DFT results

formula, system, theory, remark, 0 K thermochemical threshold energy [eV]
process MnCl2(g) + e⁻ → MnCl(g) + Cl⁺(g) + 2e⁻, -, r2SCAN-D4//ωB97X-D3(BJ), not checked against measurements, 17.54
gas-phase ion-pair dissociation e⁻ + CrCl4 → CrCl3⁺ + Cl⁻ + e⁻, -, PBE0-D3(BJ)//ωB97X-D3(BJ), not checked against measurements, 9.13
gas-phase ion-pair dissociation e⁻ + GaFI2 → GaFI⁺ + I⁻ + e⁻, -, ωB97M-V//ωB97X-D3(BJ), not checked against measurements, 7.93
the gas-phase dissociative ionization e⁻ + GeBrI3 → GeBrI2 + I⁺ + 2 e⁻, -, ωB97M-V//ωB97X-D3(BJ), not checked against measurements, 12.55
dissociative electron attachment to gas-phase POBr3 yielding O⁻ and PBr3, -, CCSD(T)//ωB97X-D3(BJ), not checked against measurements, 3.69
NH2⁺ + MoOCl + 2e⁻ fragmentation channel of gas-phase MoOCl(NH2) under electron impact, -, PBE0-D3(BJ)//ωB97X-D3(BJ), not checked against measurements; a ground state's spin is unsure, 14.74
gas-phase dissociative electron attachment e⁻ + Hnacnac → CH3NHCCHC(CH3)NCH3 + CH3⁻, "parent molecule: N,N'-dimethyl-2,4-pentanediimine (enamine)", B2GP-PLYP-D3(BJ)//ωB97X-D3(BJ), not checked against measurements, 4.28
gas-phase ion-pair formation e⁻ + SiMe2Br → SiMe2⁺ + Br⁻ + e⁻, -, PBE0-D3(BJ)//ωB97X-D3(BJ), not checked against measurements, 7.61
gas-phase dissociative electron attachment e⁻ + MoCp(CO)(NO) → MoCp(CO)⁻ + NO, -, PBE0-D3(BJ)//ωB97X-D3(BJ), not checked against measurements; a ground state's spin is unsure, 2.55
dissociative electron attachment to gas-phase FeOBr yielding O⁻ and FeBr, -, B2GP-PLYP-D3(BJ)//ωB97X-D3(BJ), not checked against measurements; a ground state's spin is unsure, 3.29
gas-phase ion-pair dissociation e⁻ + IrFCl → IrCl⁺ + F⁻ + e⁻, -, B2GP-PLYP-D3(BJ)//ωB97X-D3(BJ), not checked against measurements, 10.32
the gas-phase ion-pair formation e⁻ + SiH3Me → SiH2Me⁺ + H⁻ + e⁻, -, CCSD(T)//ωB97X-D3(BJ), not checked against measurements, 10.57
the gas-phase dissociative ionization e⁻ + Al(OAc) → Al⁺ + OAc + 2 e⁻, -, PBE0-D3(BJ)//ωB97X-D3(BJ), not checked against measurements, 11.20
the gas-phase dissociative ionization e⁻ + PBr3 → PBr2⁺ + Br + 2 e⁻, -, CCSD(T)//ωB97X-D3(BJ), not checked against measurements, 10.92
gas-phase dissociative ionization e⁻ + SnMe3(acac) → SnMe3 + acac⁺ (rearranged) + 2 e⁻, acac: acetylacetonato, B2GP-PLYP-D3(BJ)//ωB97X-D3(BJ), not checked against measurements, 11.70
the gas-phase dissociative electron attachment e⁻ + ZnMe(tBu) → Zn(tBu) + CH3⁻, -, r2SCAN-D4//ωB97X-D3(BJ), not checked against measurements, 2.84
gas-phase dissociative electron attachment e⁻ + BCl2(OSiMe3) → BCl2⁻ + OSiMe3, -, ωB97M-V//ωB97X-D3(BJ), not checked against measurements, 5.14
electron-impact cracking of PtCl2(CO) gas to PtCl(CO)⁺ + Cl + 2e⁻, -, PBE0-D3(BJ)//ωB97X-D3(BJ), not checked against measurements, 12.43
gas-phase dissociative ionization e⁻ + Al(SiMe3)Cl → Al(SiMe3) + Cl⁺ + 2 e⁻, -, PBE0-D3(BJ)//ωB97X-D3(BJ), not checked against measurements, 17.13
the gas-phase dissociative electron attachment e⁻ + SeO2(OH) → SeO(OH)⁻ + O, -, CCSD(T)//ωB97X-D3(BJ), not checked against measurements, 1.09
gas-phase dissociative electron attachment e⁻ + PH2(OiPr) → PH(OiPr) + H⁻, -, CCSD(T)//ωB97X-D3(BJ), not checked against measurements, 2.54
dissociative electron capture by gaseous C2H5 to form the CH3⁻ anion and neutral CH2, parent molecule: ethyl radical, ωB97M-V//ωB97X-D3(BJ), not checked against measurements, 4.23
the gas-phase dissociative ionization e⁻ + Ag(CNMe) → Ag⁺ + CNMe + 2 e⁻, CNMe: methyl isocyanide, r2SCAN-D4//ωB97X-D3(BJ), not checked against measurements, 8.25
gas-phase dissociative ionization e⁻ + ZrCp2Me → ZrCp2⁺ + CH3 + 2 e⁻, -, ωB97M-V//ωB97X-D3(BJ), not checked against measurements, 8.16
SiH2⁺ + SiH3O + 2e⁻ channel in electron ionization of gas-phase SiH2(OSiH3), -, r2SCAN-D4//ωB97X-D3(BJ), not checked against measurements, 13.48
the gas-phase ion-pair formation e⁻ + GaMe2(GeH3) → GaMe(GeH3)⁺ + CH3⁻ + e⁻, -, CCSD(T)//ωB97X-D3(BJ), not checked against measurements, 9.18
the gas-phase dissociative ionization e⁻ + ReH4 → ReH3⁺ + H + 2 e⁻, -, r2SCAN-D4//ωB97X-D3(BJ), not checked against measurements, 10.53
gas-phase dissociative electron attachment e⁻ + Rh(OMe)2 → Rh(OMe) + OCH3⁻, -, PBE0-D3(BJ)//ωB97X-D3(BJ), not checked against measurements, 1.61
gas-phase dissociative electron attachment e⁻ + BMeCl → BCl + CH3⁻, -, ωB97M-V//ωB97X-D3(BJ), not checked against measurements, 2.65
gas-phase ion-pair dissociation e⁻ + PH2Cl → PHCl⁺ + H⁻ + e⁻, -, PBE0-D3(BJ)//ωB97X-D3(BJ), not checked against measurements, 11.74
the gas-phase dissociative electron attachment e⁻ + IrO2Cl2 → IrOCl2⁻ + O, -, B2GP-PLYP-D3(BJ)//ωB97X-D3(BJ), not checked against measurements; spin-contaminated, 0.36
the gas-phase dissociative ionization e⁻ + TaCl3Br2 → TaCl3Br + Br⁺ + 2 e⁻, -, r2SCAN-D4//ωB97X-D3(BJ), not checked against measurements, 14.90